DFT results

| compound | case | method | remark | decadic logarithm of the forward rate coefficient in s⁻¹ at 200 °C | decadic logarithm of the forward rate coefficient in s⁻¹ at 300 °C | decadic logarithm of the forward rate coefficient in s⁻¹ at 400 °C |
|---|---|---|---|---|---|---|
| RhCl(CO)2(a) → RhCl(CO)(a) + CO(a) on silicon-precovered rhodium (111) at 9.9 Si nm⁻² | slab area 1.01 × 10⁻¹⁴ cm² per cell | harmonic transition-state theory on rev-vdW-DF2 | this method missed its lab check on clean surfaces' barriers; a pose with a barely broken bond is lower; an adsorbed state may be short-lived; it may split as it lands; may be too fast, as any rise to the separated fragments isn't counted | 10.9 | 11.5 | 11.9 |